DFT results

ordered Ba1.5Sr0.5Ge (space group Ibam, orthorhombic), n-type conduction
functional: r2SCAN + spin-orbit coupling
remark: The undoped crystal's own electrons and holes change the coefficient by 10 μV/K or more up to 10¹⁸ per cm³ at 300 K, up to 10¹⁹ at 600 K and up to 10²⁰ at 900 K, and the second set's often at heavier doping and lower temperature too. Those values hang on the gap, and on giving electrons and holes the same relaxation time. r2SCAN usually makes a gap too narrow. HSE06 gives these bands a gap of 0.24 eV
absolute Seebeck coefficient S(T = 300 K) at doping level N = 1e+18 cm⁻³: -189 uV/K
absolute Seebeck coefficient S(T = 300 K) at doping level N = 1e+19 cm⁻³: -116 uV/K
absolute Seebeck coefficient S(T = 300 K) at doping level N = 1e+20 cm⁻³: -44 uV/K

K2BaCr2O8 (space group R-3m, rhombohedral)
functional: r2SCAN
ΔHf: -2.4 eV atom⁻¹

BiMg2O4 (space group Fd-3m, cubic)
functional: r2SCAN
rms atomic displacement of bismuth per Cartesian direction at 298 K: 0.072 Å
rms atomic displacement of magnesium per Cartesian direction at 298 K: 0.079 Å
rms atomic displacement of oxygen per Cartesian direction at 298 K: 0.086 Å

NiPtIrO6 (space group P-31c, trigonal), for T = 600 K
functional: r2SCAN+U
a-axis lattice thermal conductivity of a single 100 nm grain: 5.9 W/(m·K)
b-axis lattice thermal conductivity of a single 100 nm grain: 5.9 W/(m·K)
lattice contribution to the thermal conductivity along c within one grain of size 100 nm: 3.2 W/(m·K)